Q: What does ωB97M-V//ωB97X-D3(BJ) give for gaseous RuI⁺ (cation of: ruthenium monoiodide)?
A: The multiplicity of the electronic ground state is 5.

Q: What does ωB97M-V//PBE0-D3(BJ) give for gaseous TaF (remark: spin-orbit coupling is treated only roughly)?
A: The ground-state spin multiplicity (2S+1) is 3.

Q: What does ωB97M-V//PBE0-D3(BJ) give for gaseous GeEt2?
A: The ground-state spin multiplicity (2S+1) is 1.

Q: What does ωB97M-V//ωB97X-D3(BJ) give for gaseous TaF2(NH2) (name: amidodifluorotantalum)?
A: The multiplicity of the electronic ground state is 1.

Q: What does ωB97M-V//ωB97X-D3(BJ) give for gaseous V(OiPr)3⁺ (cation of: triisopropoxovanadium)?
A: The multiplicity of the electronic ground state is 2.

Task: estimate the ωB97M-V//ωB97X-D3(BJ) result for gaseous AlMe(OtBu)⁻ (anion of: (tert-butoxo)(methyl)aluminium).
Answer: multiplicity of the electronic ground state 1

Q: What does ωB97M-V//ωB97X-D3(BJ) give for gaseous IrCp(CO)?
A: The ground-state spin multiplicity (2S+1) is 3.

Q: What does ωB97M-V//PBE0-D3(BJ) give for gaseous Ir(iPr-amd)3 (iPr-amd: N,N'-diisopropylacetamidinato)?
A: The ground-state spin multiplicity (2S+1) is 1.

Task: estimate the ωB97M-V//ωB97X-D3(BJ) result for gaseous IrCl(PF3)2⁺ (cation of: chlorobis(trifluorophosphine)iridium).
Answer: multiplicity of the electronic ground state 2

Task: estimate the ωB97M-V//ωB97X-D3(BJ) result for gaseous Rh(PMe3)⁺ (cation of: (trimethylphosphine)rhodium).
Answer: multiplicity of the electronic ground state 3

Q: What does ωB97M-V//ωB97X-D3(BJ) give for gaseous IrMeCl3 (name: trichloro(methyl)iridium)?
A: The multiplicity of the electronic ground state is 2.

Task: estimate the ωB97M-V//ωB97X-D3(BJ) result for gaseous W(OH)2⁺ (cation of: dihydroxotungsten).
Answer: multiplicity of the electronic ground state 4

Q: What does ωB97M-V//ωB97X-D3(BJ) give for gaseous TiCl2(OH)⁻ (anion of: dichloro(hydroxo)titanium) (remark: a structure keeps a stray imaginary mode)?
A: The multiplicity of the electronic ground state is 3.

Task: estimate the ωB97M-V//ωB97X-D3(BJ) result for gaseous Se(SiMe3)⁺ (cation of: (trimethylsilyl)selenium).
Answer: multiplicity of the electronic ground state 3

Q: What does ωB97M-V//ωB97X-D3(BJ) give for gaseous V(OMe)4⁻ (anion of: tetramethoxovanadium)?
A: The multiplicity of the electronic ground state is 3.

Q: What does ωB97M-V//ωB97X-D3(BJ) give for gaseous Fe(CO)(NO)⁺ (cation of: carbonyl(nitrosyl)iron) (remark: a ground state's spin is unsure; spin-contaminated)?
A: The multiplicity of the electronic ground state is 3.